According to PBE0-D3(BJ)/SMD//B3LYP-D4, the cleavage, in aqueous solution, of the Si-O bond of the cluster Si(CH3)(OH)2-OSi(OH)3 modelling a low-k organosilicate, by HO2⁻ with an unbroken O-O bond (associative attack at 1 molar etchant, with 3 more water molecules included explicitly) (remark: this method missed its lab check) has a Gibbs free energy of association of the separated reactants into the reactant complex at 25 °C of -25.9 kJ mol⁻¹, a Gibbs free energy change at 25 °C from the separated reactants to transition state 1 (Si-O bond-forming step) of 21.1 kJ mol⁻¹, a free energy of the adduct intermediate relative to the isolated reactants at 25 °C of 15.1 kJ mol⁻¹, a relative Gibbs energy of TS2 (Si-O cleavage and H transfer, 25 °C, separated reactants = 0) of 49.9 kJ mol⁻¹ and a ΔG_PC relative to isolated reactants (T = 25 °C) of 3.8 kJ mol⁻¹. At the r2SCAN+rVV10 level, SiHMe3 adsorbed on fluorinated rutile TiO2(110), with 5.2 terminal F and 5.2 bridging F per nm² (molecular adsorption, coverage 0.87 nm⁻²) (remark: the surface is metastable, as it has a lower form; at best metastable, as a reacted form is lower in r2SCAN+rVV10) shows a closest-contact distance between adsorbate H and surface Ti atoms not bonded to each other of 3.52 Å. At the dielectric-dependent r2SCAN hybrid on r2SCAN geometries level, Sc on Si's site at the threading edge (a-type) dislocation in SiC in P63mc (4H polytype, Burgers vector 1/3⟨11-20⟩, line along [0001], glide plane (1-100), lowest core structure found, one defect per 10.1 Å of line) (remark: the same calculation in r2SCAN missed its lab check in Si; may not be converged with the cell's size; a better reconstructed core would probably bind less) shows a segregation energy to the dislocation for charge state -1, sign chosen so that positive means attraction of 4.10 eV. At the r²SCAN level, an O atom (bonded to 1 Ga and 3 Zn; to 1 Ga and 2 Zn without the defect; 3.88 Å from the defect) at an O vacancy holding two H (charge +2; as one H on metal and a hydroxyl; the missing O was bonded to 1 Ga and 3 Zn; nearest metals Ga at 1.7 Å, Zn at 2.3 Å, Zn at 2.8 Å, Zn at 3.0 Å and Zn at 3.4 Å) in amorphous GaZnO_x (Ga/Zn = 1/2) (remark: not checked against measurements; a learned potential made the glass; without the cell's charged background, about 0.2 eV higher per unit of positive charge; with the core hole its sign may differ) shows a ΔE_B(O 1s, initial state) with respect to the pristine-film O average of -0.21 eV and an O 1s BE shift (initial state only, same atom, defective minus pristine) of 0.35 eV. According to PBEsol on HSE06 geometries, the point defect Si_B in c-BN (0 charge state, S = 1/2, near-C3v symmetry) (remark: this charge is never the stable one; the cell is far too small for this state) has a net spin magnetization summed over all B sites of 0.67 electrons, a net spin magnetization summed over all N sites of 0.29 electrons and a net spin magnetization summed over all Si sites of 0.04 electrons. At the DD-r2SCAN level, C on O's site next to Si on Hf's site in monoclinic HfO2 in P21/c (on the O site with 4 Hf neighbours at a mean 2.20 Å, net spin 0 μB at charge 0 and 1 μB at charge -1) (remark: it has rearranged away from the named sites; one charge is never the lowest (negative U)) shows an E(0/1-) - E_VBM of 3.63 eV and an E_CBM - E(0/1-) of 2.95 eV. According to PBEsol on rescaled r2SCAN geometries, cleavage through a sheet of Bi on Cu sites in the (111) plane of Cu in Fm-3m (2.01 Bi per nm² or 1 per 9 primitive cells of the plane, neutral cell, cut between atomic planes 2.06 Å apart) (remark: not checked against measurements) has an energy per unit cross-sectional area to cleave into two relaxed surfaces of 2.41 J m-2. According to r²SCAN, substitutional Mo on the Sc sublattice at the Σ11 (113)[1-10] symmetric tilt boundary in L12 Al3Sc (0.9 solutes per nm² of boundary) (remark: not checked against measurements) has a segregation energy at the most favourable site relative to the corresponding bulk Al3Sc site, negative if bound of -0.83 eV. According to HSE06, Si_Hf–Va_O in tetragonal HfSiO4 in I41/amd (charge +1, spin 1/2, about Cs symmetry, nucleus: Si with 5 O at 1.69 to 1.98 Å and 1 Si at 2.54 Å, part of the defect, 4.28 Å from the atom with the most spin) (remark: this charge is never the stable one; the isotropic part lacks core polarization) has a ²⁹Si principal hyperfine coupling constant (smallest in magnitude) of 0.22 MHz, a ²⁹Si principal hyperfine coupling constant (intermediate in magnitude) of 0.39 MHz and a silicon-29 hyperfine interaction along the principal axis of strongest coupling of -0.90 MHz. According to r2SCAN-D4//ωB97X-D3(BJ), the O-atom transfer NiCl2(g) + N2O(g) → NiOCl2(g) + N2(g) (remark: the same calculation in ωB97M-V missed its lab check on activation energies; a far lower saddle may exist) has an activation enthalpy at 298 K (from separated reactants, quintet path) of 230.2 kJ/mol. According to PBEsol on rescaled r2SCAN geometries, the W_Al + O_i defect complex in cubic Al in Fm-3m (periodic simulation cell of 108 sites) (remark: not checked against measurements; may not be converged with the k-mesh) has an E_b of the most stable configuration found (E_b > 0 for attraction) of 0.044 eV. At the RPBE on r2SCAN geometries level, the recoil ejection of AlF from the surface of AlN(10-10), with one F on each top Al and one H on each top N (kick along the outward normal to the group AlF as a whole, which has 3 Al-N bonds to the surface and whose Al lies 1.56 Å below the highest atom, 0.93 nm² cell at 0 K) (remark: not checked against measurements) shows an energy required to fully detach neutral AlF without re-optimisation of either fragment of 7.90 eV. According to r²SCAN, C on O's site in hexagonal La2O3 in P-3m1 (net spin 1 μB at charge +3 and 2 μB at charge +2, in a metastable form at charge +3) (remark: one charge is never the lowest (negative U); the host also self-traps holes; such barriers missed their lab check, and real ones can be far lower) has a hole capture barrier from Marcus theory (initial charge state +2) of 0.01 eV. According to DD-RSH-CAM, the point defect Li_Sb in monoclinic BiSbTe3 in P2/m (ordered alloy) (remark: a further charge may be stable; this method missed its lab check) has a most positive stable charge state of 0.00 e and a lowest thermodynamically stable charge state of -2 e. At the r2SCAN+rVV10 level, rock salt Al0.67Sc0.33N with Zn on 2.08% of the cation sites and Hf on 2.08% of the cation sites (stress-free, one quasi-random Al30Sc16HfZnN48 cell) shows a mean Bader charge on Al atoms of 2.52 e, a mean Bader charge on Sc atoms of 1.89 e, a mean Bader charge on Zn atoms of 1.16 e, a mean Bader charge on Hf atoms of 2.42 e and a mean Bader charge on N atoms of -2.28 e. According to LAK ΔSCF on r2SCAN geometries, an O atom (neighbours Ga at 1.78 Å (which has 4 O), Ga at 1.82 Å (4 O); 2.41 Å from the defect) at interstitial H (charge -1; as H on metal; nearest metals Ga at 1.6 Å, Ga at 1.8 Å, Ga at 2.8 Å, Ga at 2.9 Å and Ga at 3.0 Å) in amorphous Ga2O3 (remark: not checked against measurements; a learned potential made the glass; usually not the lowest form at this charge; without the cell's charged background, about 0.2 eV higher per unit of positive charge) has an O 1s binding energy relative to the average for oxygen in the defect-free film of -1.07 eV. According to PBEsol on HSE06 geometries, an O vacancy with added 2 H (charge +4; 1.0 Å into the amorphous HfO2 from the interface; nearest its centre are O at 1.5 Å, H at 1.6 Å and O at 1.8 Å) in a stack of amorphous HfO2/amorphous InGa3Zn2O8 heterostructure (remark: atoms' shifts narrowly missed their lab check; one small model of the interface; includes a wider rearrangement of the stack; the passivant doesn't stay bonded at the defect) has an initial-state O 1s binding energy shift due to the defect, for a single atom 4.3 Å from the defect centre of 0.30 eV. According to ωB97M-V//ωB97X-D3(BJ), the product complex of the gas-phase protolysis Co(EtCp)2 + N2H4 → Co(NH2NH)(EtCp) + EtCpH (doublet; EtCpH: 1-ethylcyclopentadiene) (remark: not checked against measurements) has a H(298 K) − ΣH(free reactants, 298 K) of 68.2 kJ mol⁻¹. According to r2SCAN on HSE06 geometries, Ta_Zr–O_i in monoclinic ZrO2 (charge 0, spin 1/2, about C1 symmetry, nucleus: O with 3 Zr at 2.04 to 2.18 Å, 2.56 Å from the atom with the most spin) (remark: this charge is never the stable one) has a quadrupolar coupling constant χ of oxygen-17 of -0.75 MHz and a ∫(ρ↑ − ρ↓) dV over the atom's Voronoi cell of 0.033 electrons. According to r²SCAN, C_N–C_N in orthorhombic Si2N2O in Cmc21 (ground-state configuration in each charge state) (remark: not checked against measurements) has an E(0/1-) - E_VBM of 1.82 eV, a linear pressure coefficient of ε(0/-1) − E_VBM of 20 meV/GPa and a linear pressure coefficient of E_CBM − ε(0/-1) of 47 meV/GPa. At the r²SCAN level, a Ga atom (bonded to 4 O and 1 H; to 4 O without the defect; 1.78 Å from the defect) at interstitial H (charge -1; as H on metal; nearest metals Ga at 1.6 Å, Ga at 1.8 Å, Ga at 2.9 Å, Ga at 3.1 Å and In at 3.2 Å) in amorphous InGaO_x (In/Ga = 1/2) (remark: not checked against measurements; a learned potential made the glass; usually not the lowest form at this charge; includes a lasting rearrangement of the glass; without the cell's charged background, about 0.2 eV higher per unit of positive charge; with the core hole its sign may differ) shows a ΔE_B(Ga 1s, initial state) with respect to the pristine-film Ga average of 0.26 eV and a Ga 1s BE shift (initial state only, same atom, defective minus pristine) of -0.21 eV. According to LDA, the 8-formula-unit perovskite CaTiO3 cell containing 1 Zn and 2 Ta in place of Ti atoms (lowest-energy configuration found, zero stress, space group P1, pseudocubic axes a ≤ b ≤ c, single-domain response at 0 K and constant strain) (remark: the same calculation in r2SCAN+rVV10 missed its lab check; the cell is polar, so this may be a frozen ferroelectric's response; r2SCAN+rVV10 overestimates undoped CaTiO3's permittivity) has a smallest principal static dielectric constant ε_s,min of 53.9, a middle eigenvalue of the static dielectric tensor of 125 and a largest principal static dielectric constant of 177. According to TASK, C interstitial near the nitrided SiO2–4H-SiC(11-20) interface (0.9 Å into the 4H-SiC from interface 2, bonded to 1 O at charge +2, bonded to 1 N + 3 Si at charge -2) (remark: one site in one model; includes a wider rearrangement of the stack; the same calculation in HSE06 missed its lab check) has an effective Hubbard correlation energy U of the defect at charge -1 of 0.01 eV. According to r2SCAN+rVV10 on rev-vdW-DF2 geometries, an ordered monolayer of the thiol C11H22S (R-SH → RS* + ½ H2, R = undec-10-enyl) on pristine NiAl(110) (grafting density 4.33 molecules/nm², 1 per simulation cell) (remark: not checked against measurements) has a ΔE_rxn per molecule (vs uncoated surface + gas, negative if favourable) of -2.01 eV and a bare-surface work function Φ_0 of 4.90 eV. According to r²SCAN, interstitial Co in HfZrO4 in P-1 (an ordered alloy) (remark: this charge state isn't settled) has a Q_Bader(Co), q = +1 of 0.80 e. According to PW6B95-D3(BJ)//ωB97X-D3(BJ), the reactant complex of the gas-phase reaction MoH2Cp2 + SiF(OH)(OSiH3)2 → MoH(OSiF(OSiH3)2)Cp2 + H2 (singlet; second reactant: a molecular model of a silanol beside a fluoride; surface modeled: silica) (remark: not checked against measurements) has a H(298 K) − ΣH(free reactants, 298 K) of -49.4 kJ mol⁻¹. At the r2SCAN+rVV10 level, the band of the rock of SiH3 bonded to Si (4 modes per cell) at the reacting site after the step Si2H6(g) → SiH3* + SiH3* (at an adatom and the nearest rest atom (bare Si and bare Si)) on clean Si(111) surface in its 2×2 reconstruction with adatoms (cell area 1.5 nm²) (remark: not checked against measurements; the product may have lower forms) shows an integrated IR absorption intensity per cell, polarised along the surface normal of 0.0 km/mol. According to PBEsol, the band of the umbrella of CH3 bonded to C (2 modes per cell) at the reacting site before the step ZnEt* → Zn* + Et* (earlier: ZnEt2 dissociates at its bond to Et) on bare Ru(0001) (1.0 nm² cell) (remark: such values missed their lab check in r2SCAN+rVV10) has an intensity-weighted band centre (harmonic) of 1334 cm⁻¹. According to r2SCAN on r2SCAN+rVV10 geometries, the reaction Se-Se + H2 → Se-H + H-Se of one molecule with one Se-Se bond in amorphous GeSe2 (at one 2.31 Å bond picked for a low transition state and for a low product, with the attacked Se bonded to 1 Se and 1 Ge, and the leaving Se to 1 Se and 1 Ge at an angle of 100° to the bond) (remark: barely checked against measurements; a learned potential made the glass; other bonds change too; probably about 0.2 eV too low, to judge by coupled cluster on molecules; the highest of 2 saddles; a higher saddle may lie on the way) has an energy of the transition state with respect to the separated reactants (free molecule and glass) of 0.96 eV and an activation energy relative to the molecule's lowest-energy state next to the bond of 0.99 eV. At the r2SCAN+rVV10 on rescaled r2SCAN geometries level, the point defect I_i in cubic IrAl in Pm-3m (p(I2) = 1 bar, compound formation neglected) (remark: not checked against measurements; the real crystal is probably full of vacancies, unlike this ideal one; the small cell strains the interstitial, raising its energy) shows a log10 of the iodine solubility (atoms per host atom) at 100 °C of -197.6, a log10 of the iodine solubility (atoms per host atom) at 400 °C of -111.6 and a log10 of the iodine solubility (atoms per host atom) at 800 °C of -71.6. At the PBEsol on r2SCAN geometries level, Pt diffusion via vacancies in cubic RuSi in Pm-3m (occupying the Ru lattice site, associated with a missing Ru atom) (remark: the same calculation in r2SCAN missed its lab check; may not be converged with the cell's size; an upper bound) shows a diffusion activation energy at constant vacancy concentration of 3.63 eV. According to r2SCAN+rVV10//rev-vdW-DF2, the reaction SiH3N(CH3)2* → SiH2N(CH3)2* + H* on Si-terminated CoSi2(111) precovered with 4.0 (Cp) per nm² (1.49 nm² cell) (remark: the same calculation in rev-vdW-DF2 missed its lab check on clean surfaces' barriers; the layer has a lower arrangement that the search missed; the saddle has no imaginary mode on a rigid slab; the layer rearranges into a higher form than its reference, and a lower one may exist; the clean surface was searched harder than the layer; it binds differently on the clean surface; the clean surface's cell may differ in width; the clean surface's value is doubtful) has a transition-state energy relative to that on the clean surface, both referenced to the gas phase of 1.38 eV.